tetragonal SrCaBiF2 (I4mm, #107) was studied in r²SCAN, where its minimum Ca–F interatomic distance equals 2.34 angstrom, its minimum Sr–F interatomic distance equals 2.47 angstrom and its minimum Ca–Bi interatomic distance equals 3.50 angstrom.